ZrTiTe₄ in No. 10, Na_Ti defect, 1 in 4; r2SCAN+D3(BJ); density of states within about 0.4 eV of the Fermi level: 0.381 states/eV per atom
Zr₂O in No. 164, (11-20) surface plane, 8.2 Å film; r2SCAN+rVV10; calculated band gap: 0.0 eV
Mg₂AlGaS₅ in No. 12; TM (remark: doubtful: it includes the strain energy of another functional's geometry); energy of mixing from Mg2Ga2S5 and Mg2Al2S5 in the P-3m1 structure: 0.018 meV/atom
Li₃AgF₄ in No. 221; PBEsol (remark: doubtful: the cell and its end members may not have kept one structure); energy of mixing from LiF and AgF in the Fm-3m structure: 203.9 meV/atom